Simulation summary

(110)-oriented silicon in which every top surface atom carries one H atom, etch step (*Si)(*SiH)2Si(OH) + HF(g) → (*SiH)2SiF(OH) + *SiH (HF breaking the Si-Si back bond), in-plane cell area of 1.25 nm²
functional: RPBE//r2SCAN+rVV10
remark: not checked against measurements
ΔE_ads prior to reaction (< 0 when bound): -0.23 eV
energy change on forming the product from the separated reactants: -0.65 eV

Ge(111) surface with every top-layer Ge atom singly H-terminated, reaction Ge-H* + TiCl4 → Ge-TiCl3* + HCl (ligand exchange on a hydrogen-ended surface), surface supercell of 1.25 nm²
functional: HSE06-D3(BJ)//r2SCAN+rVV10
remark: not checked against measurements
adsorption energy of the reactant before it reacts (negative values mean binding): -0.50 eV
energy of reaction between isolated reactants and isolated products: 0.51 eV
reaction energy excluding product desorption (separated reactants to adsorbed products): 0.29 eV
desorption energy of the gaseous product: 0.22 eV

otherwise clean GaAs(001) with the β2(2×4) reconstruction, reaction AsH2C(CH3)3(g) + CH3* → AsHC(CH3)3* + CH4(g) (exchange with a surface group; the molecule's H atom bonds to the surface group's C atom, and the rest of the molecule stays on the surface) at a surface Ga atom at the trench's edge, As-H at a neighbouring site, 2.55 nm² periodic surface cell
functional: HSE06-D3(BJ)//r2SCAN+rVV10
remark: not checked against measurements
adsorption energy of the reactant before it reacts (negative values mean binding): -1.34 eV
energy of reaction between isolated reactants and isolated products: -0.55 eV
reaction energy excluding product desorption (separated reactants to adsorbed products): -0.85 eV
desorption energy of the gaseous product: 0.30 eV

α-Al2O3(0001) hydroxylated to 15.3 bridging OH/nm², reaction O-H* + SiMe(NMe2)3 → O-SiMe(NMe2)2* + HNMe2 (first ligand exchange), simulation cell of area 1.37 nm²
functional: HSE06-D3(BJ)//r2SCAN+rVV10
remark: not checked against measurements
ΔE_ads of the pre-reaction complex (negative when bound): -0.90 eV
E(separated products) − E(separated reactants): -0.82 eV
overall reaction energy at the most favourable site found (isolated reactants → isolated products): -0.99 eV
energy change on going from infinitely separated reactants to surface-bound products, before any desorb: -1.37 eV
desorption energy of the gas-phase product: 0.55 eV

hydroxylated wz-ZnO ((10-10)) with surface densities of 3.0 terminal OH, 3.0 bridging OH and 3.0 H2O per nm², reaction O-H* + BCl3 → O-BCl2* + HCl (first ligand exchange), surface supercell of 1.34 nm²
functional: HSE06-D3(BJ)//r2SCAN+rVV10
remark: not checked against measurements; other bonds change too
adsorption energy of the reactant before it reacts (negative values mean binding): -1.98 eV
energy of reaction between isolated reactants and isolated products: -0.81 eV

H-covered InN(0001), reaction H2O(g) + H* → OH* + H2(g) (exchange with a surface group; the molecule's H atom bonds to the surface group's H atom, and the rest of the molecule stays on the surface) at a surface In atom, H on three top atoms in four, 1.30 nm² cell
functional: r2SCAN+rVV10
remark: not checked against measurements
adsorption energy of the reactant before it reacts (negative values mean binding): -1.17 eV
energy of reaction between isolated reactants and isolated products: -0.66 eV
reaction energy excluding product desorption (separated reactants to adsorbed products): -0.75 eV
desorption energy of the gaseous product: 0.09 eV

clean AlSb (110), reaction Sb(CH3)3(g) → Sb(CH3)2* + CH3* (dissociative adsorption; Sb(CH3)2 goes to the Sb atom and CH3 to the Al atom) at two bonded surface atoms (bare Al and bare Sb), surface supercell of 1.61 nm²
functional: r2SCAN+rVV10
remark: not checked against measurements
adsorption energy of the reactant before it reacts (negative values mean binding): -1.21 eV
E(product) − E(separated reactants): -1.67 eV

β-phase Ga2O3(010) surface after hydroxylation, with areal densities of 5.8 nm⁻² for terminal OH and 5.8 nm⁻² for bridging OH, reaction O-H* + Ga(iPr)3 → O-Ga(iPr)2* + C3H8 (first ligand exchange), surface supercell of 1.37 nm²
functional: r2SCAN+rVV10
remark: not checked against measurements
adsorption energy of the reactant before it reacts (negative values mean binding): -1.45 eV
energy of reaction between isolated reactants and isolated products: -2.14 eV
reaction energy from separated reactants to separated products, best site found: -2.37 eV
reaction energy excluding product desorption (separated reactants to adsorbed products): -2.42 eV
desorption energy of the gaseous product: 0.28 eV

tetragonal α-cristobalite SiO2(101), 2.4 OSiMe3 nm⁻² plus 2.4 OH nm⁻², reaction O-H* + InMe3 → O-InMe2* + CH4 (first ligand exchange), simulation cell of area 1.63 nm²
functional: RPBE//r2SCAN+rVV10
remark: not checked against measurements
ΔE_ads of the pre-reaction complex (negative when bound): 1.34 eV
E(separated products) − E(separated reactants): 0.43 eV
overall reaction energy at the most favourable site found (isolated reactants → isolated products): -0.41 eV
energy change on going from infinitely separated reactants to surface-bound products, before any desorb: 0.58 eV
desorption energy of the gas-phase product: -0.15 eV

bare rutile TiO2(110), ligand transfer O* + Hhfac → O-H* + hfac*, which hands hfac to a top Ti atom (originally bonded to 5 O), 1.15 nm² cell
functional: r2SCAN+rVV10
remark: not checked against measurements; sensitive to the slab's thickness
ΔE_ads before reaction (negative if bound): -1.32 eV
energy of the product relative to the separated reactants: -1.39 eV
reaction energy from the separated reactants to the product, in the surface's lowest form found: -2.25 eV

TiO2 termination of the clean tetragonal SrTiO3(001) surface, etch step *TiCl + HCl(g) → *TiCl-Cl + H (on 1 O) (HCl splitting its H-Cl bond; once the site has reacted with 1 HCl), cell area 1.21 nm²
functional: rev-vdW-DF2//r2SCAN+rVV10
remark: not checked against measurements
ΔE_ads before reaction (negative if bound): -0.81 eV

clean InP(110), etch step CF3I(g) → CF3 (on 1 In) + I (on 1 P) (CF3I breaking its C-I bond), cell area 1.47 nm²
functional: r2SCAN+rVV10
remark: not checked against measurements
ΔE_ads before reaction (negative if bound): -0.66 eV
energy of the product relative to the separated reactants: -0.68 eV

bare Al(111), reaction InMe3 → InMe2* + Me* (dissociative adsorption), 1.10 nm² cell
functional: r2SCAN+rVV10
remark: not checked against measurements
adsorption energy of the reactant before it reacts (negative values mean binding): -0.76 eV
E(product) − E(separated reactants): -1.14 eV

hydroxylated rutile-phase SnO2(110) bearing 4.7 terminal and 4.7 bridging OH groups per nm², reaction O-Ga(NMe2)2* + H2O → O-Ga(NMe2)(OH)* + HNMe2 (co-reactant's ligand exchange; following O-H* + Ga(NMe2)3 → O-Ga(NMe2)2* + HNMe2; the grafted Ga is bonded to one O and one OH of the surface), surface supercell of 1.29 nm²
functional: RPBE//r2SCAN+rVV10
remark: not checked against measurements; a structure isn't fully relaxed; charge probably enters the slab's conduction band, so it's sensitive to the k-mesh and method; other bonds change too; sensitive to the slab's thickness; the reference surface relaxed to a lower form; the starting surface has a lower form; the surface rearranged as it relaxed
adsorption energy of the reactant before it reacts (negative values mean binding): 0.18 eV

AlN(10-10) passivated by one OH on each outermost Al and one H on each outermost N, etch step *NH + HF(g) → F (on 1 Al) + *NH-H (HF splitting its H-F bond), cell area 0.93 nm²
functional: r2SCAN+rVV10
remark: not checked against measurements; the surface is metastable, as it has a lower form
ΔE_ads before reaction (negative if bound): -0.79 eV
energy of the product relative to the separated reactants: 0.82 eV

clean InAs(110), reaction Te(C2H5)2(g) → TeC2H5* + C2H5* (dissociative adsorption; TeC2H5 goes to the In atom and C2H5 to the As atom) at two bonded surface atoms (bare In and bare As), 1.57 nm² cell
functional: r2SCAN+rVV10
remark: not checked against measurements
adsorption energy of the reactant before it reacts (negative values mean binding): -1.37 eV
E(product) − E(separated reactants): -1.53 eV

clean GaP(110), reaction Ga(C2H5)3(g) → Ga(C2H5)2* + C2H5* (dissociative adsorption; Ga(C2H5)2 goes to the P atom and C2H5 to the Ga atom) at two bonded surface atoms (bare Ga and bare P), 1.25 nm² cell
functional: RPBE//r2SCAN+rVV10
remark: not checked against measurements
ΔE_ads of the pre-reaction complex (negative when bound): 0.15 eV
E(product) − E(separated reactants): -0.29 eV

amorphous HfO2 with 6.7 F/nm², etch step *HfF5 + HF(g) → *HfF5-F + H (on 1 O) (HF splitting its H-F bond), at a site where one Hf atom starts bonded to F at 1.89, F at 2.06, F at 2.09, F at 2.15, F at 2.16, O at 1.96 Å, 1.19 nm² cell
functional: r2SCAN+rVV10
remark: not checked against measurements; one patch of a glass that a learned potential made; one site of one small amorphous model; the surface is metastable, as it has a lower form
ΔE_ads before reaction (negative if bound): -0.56 eV
energy of the product relative to the separated reactants: -0.58 eV

bixbyite In2O3(111) ALD starting surface with 3.4 bridging hydroxyls (OH) per nm², reaction O-H* + WF6 → O-WF5* + HF (first ligand exchange), surface supercell of 1.78 nm²
functional: HSE06-D3(BJ)//r2SCAN+rVV10
remark: not checked against measurements; other bonds change too
adsorption energy of the reactant before it reacts (negative values mean binding): -2.20 eV
energy of reaction between isolated reactants and isolated products: -1.30 eV
reaction energy excluding product desorption (separated reactants to adsorbed products): -2.25 eV
desorption energy of the gaseous product: 0.95 eV

clean In0.5Ga0.5As(110) surface, etch step *GaF + HF(g) → *GaF-F + H (on 1 As) (HF splitting its H-F bond; once the site has reacted with 1 HF), in-plane cell area of 1.46 nm²
functional: r2SCAN+rVV10
remark: not checked against measurements; the alloy is an ordered stand-in
ΔE_ads prior to reaction (< 0 when bound): -1.11 eV
energy change on forming the product from the separated reactants: -0.30 eV

(100) facet of HfF4, ligand transfer F* + Zn(C2H5)2 → C2H5* + ZnF(C2H5), which hands C2H5 to a top Hf atom (originally bonded to 6 F), cell area 1.52 nm²
functional: ωB97M-V//r2SCAN+rVV10
remark: not checked against measurements
ΔE_ads before reaction (negative if bound): -0.84 eV
E_rxn, isolated reactants to isolated products: 0.88 eV
E(adsorbed products) − E(separated reactants): -1.11 eV
product desorption energy: 1.98 eV

diamond(100)-(2×1), with one H on each dimer atom, etch step (*C)2(*CH)CH + Br(g) → (*C)2(*CH)C• + HBr(g) (Br• taking H), 1.01 nm² cell
functional: HSE06-D3(BJ)//r2SCAN+rVV10
remark: not checked against measurements; the gas has taken charge in one state, which semilocal DFT tends to put too low; without the halogen atom's spin-orbit coupling
ΔE_ads before reaction (negative if bound): -0.54 eV

α-AlF3(01-12) with one added AlF3 unit, ligand transfer F* + SiI(CH3)3 → I* + SiF(CH3)3, which hands I to the added Al atom (originally bonded to 5 F), 1.92 nm² cell
functional: ωB97M-V//r2SCAN+rVV10
remark: not checked against measurements
ΔE_ads before reaction (negative if bound): -1.01 eV
E(adsorbed products) − E(separated reactants): -0.73 eV
ΔE_rxn (separated reactants → separated products, lowest-energy surface configuration found): -0.06 eV

TiN(111) surface with every next-layer N site occupied by NH, reaction N-TiBr3* + NH3 → N-TiBr2(NH2)* + HBr (co-reactant's ligand exchange; following N-H* + TiBr4 → N-TiBr3* + HBr; the grafted Ti is bonded to one N and two NH of the surface), surface supercell of 0.93 nm²
functional: r2SCAN+rVV10
remark: not checked against measurements
adsorption energy of the reactant before it reacts (negative values mean binding): -0.71 eV
energy of reaction between isolated reactants and isolated products: 1.22 eV
reaction energy from separated reactants to separated products, best site found: 0.99 eV
reaction energy excluding product desorption (separated reactants to adsorbed products): 0.94 eV
desorption energy of the gaseous product: 0.28 eV